DFT results

When the reaction Co(acac)3* → Co(CH3C(O)CHC(CH2)O)(acac)2* + H* on Si-terminated CoSi2(111) precovered with 4.0 I per nm² (1.49 nm² cell, acac: acetylacetonate) is calculated with harmonic transition-state theory on rev-vdW-DF2 (remark: this method missed its lab check on clean surfaces' barriers; may be too fast, as any rise to the separated fragments isn't counted), the log10 of the rate constant of the forward reaction in s⁻¹ at 200 °C is -3.3, the log10 of the rate constant of the forward reaction in s⁻¹ at 300 °C is -0.6, the log10 of the rate constant of the forward reaction in s⁻¹ at 400 °C is 1.3 and the log₁₀ of the reaction probability per gas-surface collision at 300 °C, without blocking by the layer is -11.2.
We ran harmonic transition-state theory on optB88-vdW//rev-vdW-DF2 on the reaction Rh(cod)(Cp)* → Rh(cod)* + (Cp)* on Rh(211) precovered with 1.1 (Cp) per nm² (1.78 nm² cell, cod: 1,5-cyclooctadiene) (remark: the same calculation in rev-vdW-DF2 missed its lab check on clean surfaces' barriers; an adsorbate's ring lies on the surface, and has nearly left its metal; may be too fast, as any rise to the separated fragments isn't counted) and found that its log10 of the rate constant of the forward reaction in s⁻¹ at 200 °C is 11.1, its log10 of the rate constant of the forward reaction in s⁻¹ at 300 °C is 11.5 and its log10 of the rate constant of the forward reaction in s⁻¹ at 400 °C is 11.8.
We ran harmonic transition-state theory on optB88-vdW//rev-vdW-DF2 on the reaction Ir(Me-amd)(CO)2* → Ir(Me-amd)(CO)* + CO* on Ir(111) precovered with 1.9 Me-amd per nm² (1.61 nm² cell, Me-amd: N,N'-dimethylacetamidinate) (remark: the same calculation in rev-vdW-DF2 missed its lab check on clean surfaces' barriers; may be too fast, as any rise to the separated fragments isn't counted) and found that its log10 of the rate constant of the forward reaction in s⁻¹ at 200 °C is 10.9, its log10 of the rate constant of the forward reaction in s⁻¹ at 300 °C is 11.2, its log10 of the rate constant of the forward reaction in s⁻¹ at 400 °C is 11.4 and its log₁₀ of the reaction probability per gas-surface collision at 300 °C, without blocking by the layer is 0.0.
We ran harmonic transition-state theory on optB88-vdW//rev-vdW-DF2 on the loss of one H atom from adsorbed Hf(NH₃)F₂ to the Hf/N-terminated HfN(100) surface, leaving Hf(NH₂)F₂* and H* (remark: the same calculation in rev-vdW-DF2 missed its lab check on barriers; the barrier may be too low, as DFT didn't follow the whole path) and found that its log10 of the rate constant of the forward reaction in s⁻¹ at 200 °C is 7.4, its log10 of the rate constant of the forward reaction in s⁻¹ at 300 °C is 8.1, its log10 of the rate constant of the forward reaction in s⁻¹ at 400 °C is 8.7 and its 300 °C reverse rate constant per site at unit coverages, log10(k/s⁻¹) is -2.1.